First-principles data

## clean Cu(111), reaction [C6H6N]* + SiH3(NSi2H6) → NSi2H6* + [C6H6N]SiH3 at a full inhibitor layer of aniline (bound by aniline → C6H6N* + ½ H2; 5.4 per nm²), 1.48 nm² cell, gas at 10 Pa
transition-state theory on optB88-vdW//r²SCAN+rVV10 results
remark: not checked against measurements; a surface atom is drawn up, over an unknown barrier; an inhibitor lifts off the surface, over an unknown barrier; from a constrained structure, not a true saddle; the final products' energy is unknown; with estimated vibrations
log10 of the net rate per site in s⁻¹ at 150 °C, for this reaction in the absence of competing ones: -24.5
log10 of the net rate per site in s⁻¹ at 250 °C, for this reaction in the absence of competing ones: -20.2
log10 of the net rate per site in s⁻¹ at 350 °C, for this reaction in the absence of competing ones: -17.3

## bare Co(0001), reaction CoCp(CO)2 → Co(CO)2* + C5H5* (CoCp(CO)2 = dicarbonyl(cyclopentadienyl)cobalt) at a full inhibitor layer of (dimethylamino)trimethylsilane (bound by SiMe3(NMe2) → SiC5H14N* + ½ H2; 2.0 per nm²), less one molecule per cell,, 1.47 nm² cell
optB88-vdW//r²SCAN+rVV10 results
remark: not checked against measurements; other bonds change too
reaction energy with the products still adsorbed, referenced to the separated reactants: -2.38 eV

## hydroxylated SiO₂(101) in the α-cristobalite phase with 4.9 single (Q³) silanol sites per nm², tricarbonyl(trimethylenemethane)ruthenium adsorbed, 1.63 nm² cell
transition-state theory on ωB97M-V//r²SCAN+rVV10 results
remark: not checked against measurements
Arrhenius Ea for molecular desorption at 250 °C: 0.48 eV
log10 of the first-order rate constant for molecular desorption in s⁻¹ at 150 °C: 11.0
log10 of the first-order rate constant for molecular desorption in s⁻¹ at 250 °C: 12.1
log10 of the first-order rate constant for molecular desorption in s⁻¹ at 350 °C: 12.8

## bare TiN(100), reaction 2 PC4H10O3* → PC4H10O2* + PC4H9O3* + HO* at a full inhibitor layer of butylphosphonic acid (bound by BuPO3H2 → PC4H10O3* + ½ H2; 5.6 per nm²), 1.78 nm² cell
transition-state theory on optB88-vdW//r²SCAN+rVV10 results
remark: r2SCAN+rVV10 missed its lab check on layers' densities and losses; with estimated vibrations
Arrhenius Ea of the forward reaction at 250 °C: 2.60 eV
log10 k_fwd (k_fwd in s⁻¹) at 250 °C: -11.7
log10 of the forward rate per site in s⁻¹ at 250 °C, ignoring the reverse reaction: -11.7

## bare Ru(0001), reaction CCTBA → C12H9Co2O6* + H* (by C-H scission; CCTBA = dicobalt hexacarbonyl tert-butylacetylene) at a full inhibitor layer of aniline (bound by aniline → C6H6N* + ½ H2; 1.9 per nm²), 1.57 nm² cell
optB88-vdW//r²SCAN+rVV10 results
remark: not checked against measurements; other bonds change too; the inhibitors move aside, over an unknown barrier; the top may be a constrained point on the way into the layer
apparent activation energy relative to the separated reactants: -0.77 eV
ΔE‡ shift of the TS level by the inhibitor (inhibited − uninhibited, best site on each): 4.80 eV

## bare W(110), reaction Hf(NMe2)4 → Hf(NMe2)3* + NMe2* (Hf(NMe2)4 = tetrakis(dimethylamido)hafnium) at a full inhibitor layer of octylphosphonic acid (bound by OctPO3H2 → PC8H18O3* + ½ H2; 5.4 per nm²), 1.48 nm² cell
r²SCAN+rVV10 results
remark: not checked against measurements; a surface atom is drawn up, over an unknown barrier; from a constrained structure, not a true saddle; its electronic state is in doubt; the inhibitors move aside, over an unknown barrier
apparent activation energy relative to the separated reactants: 14.84 eV
activation barrier from the adsorbed state: 15.45 eV
ΔE‡ shift of the TS level by the inhibitor (inhibited − uninhibited, best site on each): 18.43 eV

## a-HfO₂ with a surface OH coverage of 6.7 per nm², reaction O-H* + HfCp(NMe2)3 → O-Hf(C5H5)(NMe2)2* + HNMe2 (HfCp(NMe2)3 = (cyclopentadienyl)tris(dimethylamido)hafnium) at a full inhibitor layer of 1-hexyne (bound by BuCCH + OH* → C6H9* + H2O; 5.0 per nm²), 1.19 nm² cell, gas at 10 Pa
transition-state theory on optB88-vdW//r²SCAN+rVV10 results
remark: not checked against measurements; from a constrained structure, not a true saddle; one patch of a glass that a learned potential made; the final products' energy is unknown; with estimated vibrations
log10 of the net rate per site in s⁻¹ at 150 °C, for this reaction in the absence of competing ones: -90.7
log10 of the net rate per site in s⁻¹ at 250 °C, for this reaction in the absence of competing ones: -74.7
log10 of the net rate per site in s⁻¹ at 350 °C, for this reaction in the absence of competing ones: -63.9

## amorphous Al2O3 with 7.2 OH per nm², reaction O-H* + MoF6 → O-MoF5* + HF at a full inhibitor layer of ethanol (bound by EtOH + OH* → C2H5O* + H2O; 5.4 per nm²), less one molecule per cell,, 1.11 nm² cell, gas at 10 Pa
transition-state theory on r²SCAN+rVV10 results
remark: not checked against measurements; one patch of a glass that a learned potential made; the slab has a lower form; with estimated vibrations
log10 of the net rate per site in s⁻¹ at 250 °C, for this reaction in the absence of competing ones: -4.3
log10 of the net rate per site in s⁻¹ at 400 °C, for this reaction in the absence of competing ones: -3.6
log10 of the net rate per site in s⁻¹ at 550 °C, for this reaction in the absence of competing ones: -3.0

## amorphous MoO₃ surface bearing 4.1 OH groups per square nanometer, a model of the native oxide on Mo metal, reaction MoCl5 → MoCl4* + Cl* at a full inhibitor layer of bis(dimethylamino)dimethylsilane (bound by SiMe2(NMe2)2 + H* → SiC4H12N* + C2H7N; 2.0 per nm²), 1.46 nm² cell
rev-vdW-DF2//r²SCAN+rVV10 results
remark: not checked against measurements; an unconfirmed saddle; one patch of a glass that a learned potential made
apparent activation energy relative to the separated reactants: -0.63 eV
ΔE‡ shift of the TS level by the inhibitor (inhibited − uninhibited, best site on each): 0.12 eV

## Mo(110), with half a layer of O in threefold hollows (2×1), reaction [C6H6N]* + HfCl4 → Cl* + [C6H6N]HfCl3* at a full inhibitor layer of aniline (bound by aniline → C6H6N* + ½ H2; 3.9 per nm²), less one molecule per cell,, 1.82 nm² cell, gas at 10 Pa
transition-state theory on r²SCAN+rVV10 results
remark: not checked against measurements; from a constrained structure, not a true saddle; the product can fall back, so it assumes a further step that takes 1 s; the top may be a constrained point on the way into the layer; with estimated vibrations
log10 of the net rate per site in s⁻¹ at 150 °C, for this reaction in the absence of competing ones: -6.2
log10 of the net rate per site in s⁻¹ at 250 °C, for this reaction in the absence of competing ones: -7.6
log10 of the net rate per site in s⁻¹ at 350 °C, for this reaction in the absence of competing ones: -8.6

## Si₀.₅Ge₀.₅(100)(2×1) at 1 ML Cl coverage (one Cl on each dimer atom), reaction SiCl4 → SiCl3* + Cl* (opening one of the surface's Si-Ge bonds), 1.22 nm² cell
HSE06-D3(BJ)//r²SCAN+rVV10 results
remark: r2SCAN+rVV10 missed its lab check on barriers; one random arrangement of the alloy
activation barrier from the adsorbed state: 3.11 eV
apparent activation energy relative to the separated reactants: 2.76 eV

## β-Si3N4(0001) with 6.0 OH and 6.0 NH per nm², carrying the product of Mo(cht)(CO)3 → Mo(cht)(CO)2* + CO, reaction Mo(cht)(CO)2* + H2 → MoH(CO)2(cht·H)*, 1.50 nm² cell
HSE06-D3(BJ)//r²SCAN+rVV10 results
remark: not checked against measurements; an approximate top, which may be no true saddle; the precursor's own reaction is doubtful; the slab has a lower form
activation barrier from the adsorbed state: 1.38 eV
apparent activation energy relative to the separated reactants: 1.29 eV